Relaxed structures from a DFT study of Pt(PF3) adsorbed on Si-terminated PtSi(011) (axes b < a < c) precovered with 12.7 Pt per nm²

They can include metastable forms and reference structures, such as a clean host or a free molecule. Learned potentials proposed many of the starting structures, and made any amorphous part.

A slab (F3PPt69Si48), relaxed in rev-vdW-DF2 with the first 48 atoms held:
121
Lattice="13.2958 0 0 -5.9615 11.8844 0 0 0 27.5" pbc="T T F"
Si 6.135 1.099 6
Si 12.101 1.52 6
Si 1.321 4.07 6
Si 7.286 4.491 6
Si -3.494 7.041 6
Si 2.472 7.462 6
Si 4.988 10.012 6
Si -2.342 10.433 6
Pt 3.877 0.831 6.859
Pt 8.06 2.352 6.859
Pt -0.938 3.802 6.859
Pt 3.245 5.323 6.859
Pt 7.544 6.773 6.859
Pt -1.569 8.294 6.859
Pt 2.729 9.744 6.859
Pt 6.912 11.265 6.859
Pt 10.164 0.376 7.21
Pt 1.167 1.826 7.21
Pt 5.35 3.347 7.21
Pt 9.648 4.797 7.21
Pt 0.535 6.318 7.21
Pt 4.834 7.768 7.21
Pt -4.279 9.289 7.21
Pt 0.019 10.739 7.21
Si 7.906 0.108 8.069
Si 10.422 2.658 8.069
Si 3.091 3.079 8.069
Si 5.607 5.629 8.069
Si -1.723 6.051 8.069
Si 0.793 8.601 8.069
Si 6.758 9.022 8.069
Si -4.021 11.572 8.069
Si 4.608 0.151 9.099
Si 7.124 2.701 9.099
Si -0.206 3.122 9.099
Si 2.31 5.672 9.099
Si 8.275 6.093 9.099
Si -2.505 8.643 9.099
Si 3.461 9.065 9.099
Si 5.977 11.615 9.099
Pt 0.567 0.984 9.958
Pt 4.866 2.433 9.958
Pt 9.049 3.955 9.958
Pt 0.051 5.405 9.958
Pt 4.234 6.926 9.958
Pt 8.533 8.376 9.958
Pt -0.58 9.897 9.958
Pt 3.719 11.347 9.958
Pt 6.971 0.465 10.24
Pt 11.164 1.967 10.236
Pt 2.161 3.443 10.246
Pt -2.657 6.41 10.241
Pt 1.524 7.923 10.244
Pt 5.82 9.386 10.217
Pt -3.268 10.886 10.249
Pt 6.325 4.933 10.252
Si 2.909 1.277 11.139
Si 6.58 7.22 11.113
Si 7.765 10.59 11.139
Si 8.896 1.691 11.175
Si -1.895 4.238 11.177
Si 4.07 4.666 11.234
Si -0.789 7.676 11.192
Si 1.751 10.198 11.161
Si 5.647 1.695 12.213
Si 0.719 4.625 12.247
Si -0.407 1.219 12.325
Si 8.1 4.201 12.349
Si 3.215 7.168 12.342
Si 9.25 7.661 12.294
Si 4.348 10.566 12.276
Si -1.529 10.208 12.394
Pt 1.558 2.449 12.823
Pt 10.097 5.443 12.825
Pt 0.799 6.916 12.839
Pt 5.232 8.359 12.77
Pt 10.518 0.965 12.881
Pt -3.911 9.978 12.931
Pt 0.47 11.392 12.857
Pt 5.668 3.968 12.959
Pt 7.342 6.372 13.168
Pt 2.473 9.336 13.241
Pt 6.664 10.858 13.191
Pt 3.716 0.622 13.252
Pt 7.911 2.028 13.294
Pt -1.153 3.402 13.266
Pt 2.943 5.004 13.301
Pt -1.786 8.025 13.341
Pt 1.084 0.485 14.558
Si 4.359 2.611 14.62
Pt 8.478 4.488 14.91
Si -0.178 6.321 14.884
Pt 3.746 7.351 14.893
Pt -0.832 10.196 14.931
Si 8.434 9.462 15.031
Si 9.864 0.406 15.089
Si 10.714 3.702 15.298
Si 6.061 6.544 15.296
Pt 6.159 8.921 15.368
Pt 7.481 0.064 15.472
Pt 2.237 3.178 15.483
Pt -2.444 6.12 15.514
Si 1.402 9.513 15.482
Pt 6.511 2.794 15.57
Pt 4.535 4.843 15.594
Pt 8.352 7.146 15.591
Pt 3.693 10.02 15.626
Pt -0.358 4.131 15.83
Pt 5.995 11.603 15.821
Pt 4.816 0.725 15.99
Pt 1.832 5.873 15.964
Pt -2.822 8.831 16.047
Pt 9.151 2.251 16.227
Si 2.583 0.904 16.384
Pt -0.071 8.015 16.415
Pt 0.269 1.664 16.813
Pt -4.627 10.863 16.868
P -0.386 2.38 18.748
F 11.428 2.848 18.968
F 0.357 3.588 19.417
F -0.278 1.36 19.939

A slab (F3PPt69Si48), relaxed in rev-vdW-DF2 with the first 48 atoms held:
121
Lattice="13.2958 0 0 -5.9615 11.8844 0 0 0 27.5" pbc="T T F"
Si 6.135 1.099 6
Si 12.101 1.52 6
Si 1.321 4.07 6
Si 7.286 4.491 6
Si -3.494 7.041 6
Si 2.472 7.462 6
Si 4.988 10.012 6
Si -2.342 10.433 6
Pt 3.877 0.831 6.859
Pt 8.06 2.352 6.859
Pt -0.938 3.802 6.859
Pt 3.245 5.323 6.859
Pt 7.544 6.773 6.859
Pt -1.569 8.294 6.859
Pt 2.729 9.744 6.859
Pt 6.912 11.265 6.859
Pt 10.164 0.376 7.21
Pt 1.167 1.826 7.21
Pt 5.35 3.347 7.21
Pt 9.648 4.797 7.21
Pt 0.535 6.318 7.21
Pt 4.834 7.768 7.21
Pt -4.279 9.289 7.21
Pt 0.019 10.739 7.21
Si 7.906 0.108 8.069
Si 10.422 2.658 8.069
Si 3.091 3.079 8.069
Si 5.607 5.629 8.069
Si -1.723 6.051 8.069
Si 0.793 8.601 8.069
Si 6.758 9.022 8.069
Si -4.021 11.572 8.069
Si 4.608 0.151 9.099
Si 7.124 2.701 9.099
Si -0.206 3.122 9.099
Si 2.31 5.672 9.099
Si 8.275 6.093 9.099
Si -2.505 8.643 9.099
Si 3.461 9.065 9.099
Si 5.977 11.615 9.099
Pt 0.567 0.984 9.958
Pt 4.866 2.433 9.958
Pt 9.049 3.955 9.958
Pt 0.051 5.405 9.958
Pt 4.234 6.926 9.958
Pt 8.533 8.376 9.958
Pt -0.58 9.897 9.958
Pt 3.719 11.347 9.958
Pt 6.961 0.465 10.231
Pt 2.168 3.449 10.233
Pt -2.663 6.408 10.219
Pt 11.155 1.955 10.258
Pt 6.313 4.931 10.252
Pt 1.544 7.923 10.283
Pt 5.837 9.404 10.254
Pt -3.282 10.9 10.293
Si -1.907 4.243 11.127
Si 6.564 7.223 11.127
Si -0.732 7.626 11.142
Si 2.919 1.297 11.163
Si 8.911 1.675 11.171
Si 4.061 4.676 11.246
Si 1.754 10.2 11.162
Si 7.76 10.611 11.224
Si 5.555 1.744 12.239
Si 0.74 4.7 12.25
Si 4.462 10.586 12.223
Si 8.039 4.227 12.338
Si 3.223 7.251 12.335
Si 9.233 7.665 12.264
Si -1.592 10.194 12.278
Si -0.384 1.216 12.377
Pt 1.589 2.493 12.809
Pt 10.074 5.411 12.782
Pt 5.258 8.399 12.828
Pt 0.364 11.361 12.818
Pt 10.486 0.955 12.972
Pt 5.659 4.024 12.964
Pt 0.828 7.01 12.957
Pt -3.919 9.98 12.967
Pt 7.794 2.023 13.195
Pt -1.138 3.401 13.183
Pt 7.364 6.433 13.186
Pt -1.808 7.975 13.202
Pt 3.709 0.634 13.287
Pt 2.942 5.071 13.296
Pt 2.541 9.55 13.291
Pt 6.733 10.924 13.345
Pt 0.067 9.44 14.691
Si 3.126 11.522 14.699
Pt 0.074 1.425 14.905
Pt 8.494 4.496 14.908
Si -0.236 6.288 14.931
Pt 3.813 7.312 14.883
Si 8.355 9.465 15.077
Si 10.742 3.668 15.212
Si 4.43 2.019 15.31
Si 6.075 6.536 15.326
Pt 6.966 0.243 15.385
Pt 9.259 1.938 15.55
Pt 2.334 3.061 15.473
Pt 4.579 4.719 15.468
Pt -2.506 6.062 15.509
Pt 6.073 8.994 15.539
Pt 6.541 2.832 15.557
Pt 8.328 7.18 15.646
Pt -2.7 9.009 15.552
Pt 5.268 11.767 15.595
Pt -0.272 4.069 15.694
Pt -1.715 11.544 15.79
Pt 1.855 5.829 15.934
Si 2.153 0.707 15.952
Pt 3.487 9.68 16.126
Si 1.658 8.197 16.199
Pt -5.537 11.154 16.505
Pt -0.635 7.705 16.723
Pt 0.599 10.197 17.157
P 0.916 10.675 19.233
F 2.313 11.25 19.663
F -0.009 11.747 19.913
F 0.798 9.539 20.313

A slab (F3PPt69Si48), relaxed in rev-vdW-DF2 with the first 48 atoms held:
121
Lattice="13.2958 0 0 -5.9615 11.8844 0 0 0 27.5" pbc="T T F"
Si 6.135 1.099 6
Si 12.101 1.52 6
Si 1.321 4.07 6
Si 7.286 4.491 6
Si -3.494 7.041 6
Si 2.472 7.462 6
Si 4.988 10.012 6
Si -2.342 10.433 6
Pt 3.877 0.831 6.859
Pt 8.06 2.352 6.859
Pt -0.938 3.802 6.859
Pt 3.245 5.323 6.859
Pt 7.544 6.773 6.859
Pt -1.569 8.294 6.859
Pt 2.729 9.744 6.859
Pt 6.912 11.265 6.859
Pt 10.164 0.376 7.21
Pt 1.167 1.826 7.21
Pt 5.35 3.347 7.21
Pt 9.648 4.797 7.21
Pt 0.535 6.318 7.21
Pt 4.834 7.768 7.21
Pt -4.279 9.289 7.21
Pt 0.019 10.739 7.21
Si 7.906 0.108 8.069
Si 10.422 2.658 8.069
Si 3.091 3.079 8.069
Si 5.607 5.629 8.069
Si -1.723 6.051 8.069
Si 0.793 8.601 8.069
Si 6.758 9.022 8.069
Si -4.021 11.572 8.069
Si 4.608 0.151 9.099
Si 7.124 2.701 9.099
Si -0.206 3.122 9.099
Si 2.31 5.672 9.099
Si 8.275 6.093 9.099
Si -2.505 8.643 9.099
Si 3.461 9.065 9.099
Si 5.977 11.615 9.099
Pt 0.567 0.984 9.958
Pt 4.866 2.433 9.958
Pt 9.049 3.955 9.958
Pt 0.051 5.405 9.958
Pt 4.234 6.926 9.958
Pt 8.533 8.376 9.958
Pt -0.58 9.897 9.958
Pt 3.719 11.347 9.958
Pt 6.979 0.48 10.249
Pt 2.154 3.442 10.232
Pt 6.35 4.946 10.239
Pt 1.526 7.911 10.239
Pt 5.816 9.381 10.225
Pt -3.281 10.884 10.231
Pt 11.147 1.963 10.259
Pt -2.655 6.409 10.253
Si 2.917 1.28 11.128
Si -1.893 4.238 11.14
Si 1.769 10.193 11.13
Si 8.886 1.69 11.248
Si 4.063 4.68 11.171
Si 6.579 7.229 11.151
Si -0.76 7.647 11.209
Si 7.711 10.624 11.169
Si 0.828 4.636 12.226
Si -0.408 1.27 12.298
Si 5.557 1.627 12.259
Si 8.068 4.223 12.345
Si 9.198 7.559 12.288
Si -1.591 10.12 12.347
Si 4.366 10.596 12.296
Si 3.267 7.21 12.35
Pt 1.618 2.449 12.82
Pt 10.094 5.379 12.849
Pt 5.267 8.438 12.809
Pt -3.988 9.857 12.83
Pt 0.399 11.328 12.797
Pt 5.67 3.894 12.85
Pt 0.833 6.907 12.878
Pt 10.48 0.982 12.955
Pt 3.625 0.426 13.209
Pt -1.078 3.449 13.219
Pt 7.276 6.365 13.241
Pt 2.431 9.341 13.228
Pt 3.098 5.04 13.304
Pt -1.829 7.95 13.328
Pt 6.734 11.018 13.315
Pt 7.872 2.088 13.371
Pt 0.16 1.577 14.915
Si -0.36 6.364 14.88
Pt 3.724 7.514 14.925
Si 8.238 9.601 14.925
Pt -1.158 10.373 14.884
Si 4.904 3.418 15.034
Pt 8.451 4.587 15.011
Si 9.342 0.68 15.084
Si 10.759 4.117 15.085
Si 2.379 0.853 15.31
Si 5.978 6.743 15.333
Pt 7.115 0.054 15.434
Si 1.141 9.561 15.425
Pt 2.542 3.254 15.524
Pt 5.968 9.163 15.484
Pt 1.79 5.897 15.613
Pt 8.207 7.357 15.623
Pt 3.417 10.177 15.588
Pt 4.657 1.166 15.652
Pt -2.602 6.421 15.667
Pt 5.522 11.839 15.72
Pt -0.281 4.167 15.829
Pt 6.905 2.684 16.012
Pt -3.13 9.215 16.178
Pt 4.448 5.289 16.266
Pt -0.481 8.18 16.286
Pt 9.656 2.551 16.417
Pt -4.992 11.329 16.452
Pt 12.175 1.995 17.243
P -1.283 2.981 19.138
F -2.065 4.343 19.235
F 0.035 3.414 19.878
F 11.317 2.229 20.331

A slab (F3PPt69Si48), relaxed in rev-vdW-DF2 with the first 48 atoms held:
121
Lattice="13.2958 0 0 -5.9615 11.8844 0 0 0 27.5" pbc="T T F"
Si 6.135 1.099 6
Si 12.101 1.52 6
Si 1.321 4.07 6
Si 7.286 4.491 6
Si -3.494 7.041 6
Si 2.472 7.462 6
Si 4.988 10.012 6
Si -2.342 10.433 6
Pt 3.877 0.831 6.859
Pt 8.06 2.352 6.859
Pt -0.938 3.802 6.859
Pt 3.245 5.323 6.859
Pt 7.544 6.773 6.859
Pt -1.569 8.294 6.859
Pt 2.729 9.744 6.859
Pt 6.912 11.265 6.859
Pt 10.164 0.376 7.21
Pt 1.167 1.826 7.21
Pt 5.35 3.347 7.21
Pt 9.648 4.797 7.21
Pt 0.535 6.318 7.21
Pt 4.834 7.768 7.21
Pt -4.279 9.289 7.21
Pt 0.019 10.739 7.21
Si 7.906 0.108 8.069
Si 10.422 2.658 8.069
Si 3.091 3.079 8.069
Si 5.607 5.629 8.069
Si -1.723 6.051 8.069
Si 0.793 8.601 8.069
Si 6.758 9.022 8.069
Si -4.021 11.572 8.069
Si 4.608 0.151 9.099
Si 7.124 2.701 9.099
Si -0.206 3.122 9.099
Si 2.31 5.672 9.099
Si 8.275 6.093 9.099
Si -2.505 8.643 9.099
Si 3.461 9.065 9.099
Si 5.977 11.615 9.099
Pt 0.567 0.984 9.958
Pt 4.866 2.433 9.958
Pt 9.049 3.955 9.958
Pt 0.051 5.405 9.958
Pt 4.234 6.926 9.958
Pt 8.533 8.376 9.958
Pt -0.58 9.897 9.958
Pt 3.719 11.347 9.958
Pt 6.961 0.465 10.231
Pt 2.167 3.449 10.233
Pt -2.663 6.408 10.219
Pt 11.155 1.955 10.258
Pt 6.313 4.931 10.252
Pt 1.545 7.923 10.283
Pt 5.837 9.404 10.254
Pt -3.282 10.9 10.293
Si -1.907 4.243 11.126
Si 6.564 7.223 11.127
Si -0.732 7.626 11.142
Si 2.918 1.297 11.163
Si 8.91 1.676 11.171
Si 4.061 4.676 11.246
Si 1.754 10.2 11.162
Si 7.76 10.611 11.225
Si 5.555 1.744 12.239
Si 0.741 4.7 12.25
Si 4.463 10.586 12.223
Si 8.038 4.227 12.338
Si 3.223 7.252 12.335
Si 9.234 7.664 12.264
Si -1.592 10.194 12.278
Si -0.384 1.216 12.378
Pt 1.59 2.494 12.81
Pt 10.073 5.41 12.783
Pt 5.258 8.399 12.828
Pt 0.365 11.361 12.819
Pt 10.486 0.956 12.971
Pt 5.659 4.024 12.964
Pt 0.828 7.01 12.956
Pt -3.918 9.979 12.967
Pt 7.793 2.022 13.196
Pt -1.138 3.402 13.183
Pt 7.364 6.433 13.187
Pt -1.808 7.974 13.202
Pt 3.709 0.634 13.286
Pt 2.942 5.072 13.296
Pt 2.542 9.55 13.291
Pt 6.734 10.924 13.347
Pt 0.067 9.439 14.691
Si 3.125 11.524 14.698
Pt 0.073 1.427 14.905
Pt 8.492 4.496 14.907
Si -0.238 6.29 14.93
Pt 3.814 7.314 14.884
Si 8.356 9.464 15.077
Si 10.741 3.669 15.21
Si 4.429 2.02 15.307
Si 6.075 6.538 15.325
Pt 6.966 0.243 15.386
Pt 2.333 3.062 15.474
Pt 4.58 4.721 15.468
Pt -2.508 6.063 15.51
Pt 6.072 8.995 15.539
Pt 9.258 1.939 15.55
Pt 6.54 2.831 15.558
Pt 8.327 7.181 15.646
Pt -2.7 9.01 15.551
Pt 5.267 11.768 15.594
Pt -0.274 4.072 15.695
Pt -1.717 11.546 15.79
Pt 1.854 5.832 15.933
Si 2.152 0.709 15.955
Pt 3.484 9.682 16.125
Si 1.656 8.199 16.201
Pt -5.538 11.155 16.503
Pt -0.637 7.703 16.724
Pt 0.591 10.198 17.158
P 0.891 10.684 19.235
F 2.314 11.168 19.691
F 0.026 11.828 19.875
F 0.667 9.578 20.329

A slab (F3PPt69Si48), relaxed in rev-vdW-DF2 with the first 48 atoms held:
121
Lattice="13.2958 0 0 -5.9615 11.8844 0 0 0 27.5" pbc="T T F"
Si 6.135 1.099 6
Si 12.101 1.52 6
Si 1.321 4.07 6
Si 7.286 4.491 6
Si -3.494 7.041 6
Si 2.472 7.462 6
Si 4.988 10.012 6
Si -2.342 10.433 6
Pt 3.877 0.831 6.859
Pt 8.06 2.352 6.859
Pt -0.938 3.802 6.859
Pt 3.245 5.323 6.859
Pt 7.544 6.773 6.859
Pt -1.569 8.294 6.859
Pt 2.729 9.744 6.859
Pt 6.912 11.265 6.859
Pt 10.164 0.376 7.21
Pt 1.167 1.826 7.21
Pt 5.35 3.347 7.21
Pt 9.648 4.797 7.21
Pt 0.535 6.318 7.21
Pt 4.834 7.768 7.21
Pt -4.279 9.289 7.21
Pt 0.019 10.739 7.21
Si 7.906 0.108 8.069
Si 10.422 2.658 8.069
Si 3.091 3.079 8.069
Si 5.607 5.629 8.069
Si -1.723 6.051 8.069
Si 0.793 8.601 8.069
Si 6.758 9.022 8.069
Si -4.021 11.572 8.069
Si 4.608 0.151 9.099
Si 7.124 2.701 9.099
Si -0.206 3.122 9.099
Si 2.31 5.672 9.099
Si 8.275 6.093 9.099
Si -2.505 8.643 9.099
Si 3.461 9.065 9.099
Si 5.977 11.615 9.099
Pt 0.567 0.984 9.958
Pt 4.866 2.433 9.958
Pt 9.049 3.955 9.958
Pt 0.051 5.405 9.958
Pt 4.234 6.926 9.958
Pt 8.533 8.376 9.958
Pt -0.58 9.897 9.958
Pt 3.719 11.347 9.958
Pt 6.967 0.48 10.245
Pt 2.134 3.441 10.246
Pt 6.353 4.938 10.245
Pt 5.838 9.366 10.245
Pt 11.16 1.988 10.273
Pt -2.668 6.398 10.278
Pt 1.498 7.915 10.292
Pt -3.265 10.882 10.25
Si 2.873 1.306 11.13
Si 1.722 10.215 11.134
Si 7.792 10.574 11.11
Si 8.921 1.67 11.179
Si -1.927 4.255 11.219
Si 4.097 4.626 11.186
Si 6.628 7.201 11.194
Si -0.76 7.636 11.226
Si 3.166 7.187 12.232
Si 4.413 10.604 12.234
Si -0.424 1.286 12.305
Si 5.551 1.772 12.307
Si 8.048 4.286 12.279
Si 0.726 4.617 12.259
Si 9.299 7.624 12.303
Si -1.583 10.262 12.278
Pt 5.227 8.373 12.817
Pt 1.573 2.455 12.903
Pt 0.448 11.387 12.87
Pt 10.541 0.937 12.99
Pt 5.675 4.069 12.952
Pt 10.037 5.381 12.95
Pt 0.859 6.854 13.018
Pt -3.944 9.915 12.977
Pt 6.723 10.918 13.114
Pt 3.681 0.569 13.183
Pt 7.856 2.085 13.198
Pt 2.539 9.465 13.191
Pt -1.108 3.467 13.289
Pt 3.034 4.982 13.258
Pt 7.427 6.517 13.298
Pt -1.773 8.114 13.291
Pt 1.286 0.296 14.718
Pt 3.524 7.34 14.711
Pt -1.196 10.553 14.889
Pt 9.784 2.793 15.041
Pt -1.291 5.894 14.964
Si 4.877 3.724 15.244
Si 1.219 10.354 15.15
Pt 5.486 1.404 15.252
Si 10.399 0.243 15.374
Pt 12.328 1.53 15.424
Pt 2.846 2.507 15.425
Si 1.122 6.211 15.376
Si 5.505 8.418 15.374
Si -4.48 9.866 15.391
Pt 7.257 3.538 15.463
Pt 9.092 5.511 15.477
Pt 5.806 5.909 15.532
Pt 8.047 0.598 15.571
Pt 0.652 3.922 15.614
Pt 0.031 8.318 15.604
Pt 7.762 7.81 15.718
Pt -2.854 7.922 15.745
Pt 3.584 9.98 15.777
Pt 6.46 10.533 15.81
Si -1.67 3.8 15.902
Si 3.422 0.366 16.002
Pt 3.102 5.076 16.16
Pt 2.299 7.639 17.027
Pt -2.846 10.249 17.011
P 1.265 7.813 18.925
F 0.137 6.762 19.231
F 0.451 9.12 19.262
F 2.076 7.693 20.268

A slab (Pt68Si48), relaxed in rev-vdW-DF2 with the first 48 atoms held:
116
Lattice="13.2958 0 0 -5.9615 11.8844 0 0 0 27.5" pbc="T T F"
Si 6.135 1.099 6
Si 12.101 1.52 6
Si 1.321 4.07 6
Si 7.286 4.491 6
Si -3.494 7.041 6
Si 2.472 7.462 6
Si 4.988 10.012 6
Si -2.342 10.433 6
Pt 3.877 0.831 6.859
Pt 8.06 2.352 6.859
Pt -0.938 3.802 6.859
Pt 3.245 5.323 6.859
Pt 7.544 6.773 6.859
Pt -1.569 8.294 6.859
Pt 2.729 9.744 6.859
Pt 6.912 11.265 6.859
Pt 10.164 0.376 7.21
Pt 1.167 1.826 7.21
Pt 5.35 3.347 7.21
Pt 9.648 4.797 7.21
Pt 0.535 6.318 7.21
Pt 4.834 7.768 7.21
Pt -4.279 9.289 7.21
Pt 0.019 10.739 7.21
Si 7.906 0.108 8.069
Si 10.422 2.658 8.069
Si 3.091 3.079 8.069
Si 5.607 5.629 8.069
Si -1.723 6.051 8.069
Si 0.793 8.601 8.069
Si 6.758 9.022 8.069
Si -4.021 11.572 8.069
Si 4.608 0.151 9.099
Si 7.124 2.701 9.099
Si -0.206 3.122 9.099
Si 2.31 5.672 9.099
Si 8.275 6.093 9.099
Si -2.505 8.643 9.099
Si 3.461 9.065 9.099
Si 5.977 11.615 9.099
Pt 0.567 0.984 9.958
Pt 4.866 2.433 9.958
Pt 9.049 3.955 9.958
Pt 0.051 5.405 9.958
Pt 4.234 6.926 9.958
Pt 8.533 8.376 9.958
Pt -0.58 9.897 9.958
Pt 3.719 11.347 9.958
Pt 6.964 0.467 10.238
Pt 2.166 3.453 10.235
Pt 6.315 4.929 10.249
Pt -2.666 6.408 10.223
Pt 11.156 1.958 10.26
Pt 1.54 7.921 10.278
Pt 5.835 9.402 10.254
Pt -3.285 10.896 10.296
Si 2.909 1.302 11.14
Si -1.903 4.245 11.126
Si 6.569 7.223 11.123
Si 8.911 1.672 11.175
Si 4.066 4.673 11.247
Si -0.74 7.631 11.153
Si 1.756 10.195 11.159
Si 7.759 10.605 11.229
Si 5.571 1.738 12.223
Si 0.738 4.686 12.246
Si 4.454 10.574 12.223
Si 8.028 4.226 12.329
Si 3.23 7.241 12.332
Si 9.262 7.654 12.267
Si -1.6 10.201 12.265
Si -0.391 1.207 12.376
Pt 1.586 2.483 12.811
Pt 10.067 5.399 12.787
Pt 5.262 8.395 12.827
Pt 0.365 11.336 12.823
Pt 0.831 6.997 12.943
Pt 10.469 0.941 12.971
Pt 5.665 4.017 12.963
Pt -3.923 9.959 12.974
Pt 3.719 0.64 13.242
Pt 7.792 2.021 13.211
Pt -1.15 3.384 13.18
Pt 7.372 6.437 13.181
Pt -1.781 8.005 13.236
Pt 2.945 5.062 13.297
Pt 2.525 9.525 13.285
Pt 6.737 10.919 13.35
Si 3.114 11.526 14.682
Pt 0.067 9.54 14.812
Pt 0.067 1.418 14.909
Pt 8.457 4.45 14.887
Si -0.272 6.241 14.877
Pt 3.832 7.276 14.88
Si 8.404 9.443 15.109
Si 10.715 3.632 15.205
Si 4.4 2.013 15.28
Si 6.096 6.497 15.327
Pt 6.953 0.159 15.405
Pt 2.312 3.072 15.478
Pt 4.579 4.689 15.467
Pt -2.521 6.017 15.505
Pt 6.114 8.965 15.516
Pt 9.232 1.908 15.58
Pt 6.525 2.765 15.564
Pt 8.348 7.152 15.648
Pt -2.651 8.97 15.594
Pt 5.264 11.761 15.59
Pt -0.298 4.048 15.699
Pt -1.807 11.54 15.728
Pt 1.823 5.831 15.902
Si 2.11 0.747 16.042
Si 1.68 8.255 16.061
Pt 3.529 9.673 16.059
Pt -5.553 11.137 16.507
Pt -0.517 7.661 16.662
